[rev-vdW-DF2] the reaction SiCl4* → SiCl3* + Cl* on Ni-terminated δ-Ni2Si(100) (axes b < a < c) (remark: this method missed its lab check; the saddle is mainly another motion than the bond's breaking): intrinsic activation energy of the surface step, from the adsorbed reactant = 0.40 eV, transition-state energy referenced to the vapour-phase reactant = -0.55 eV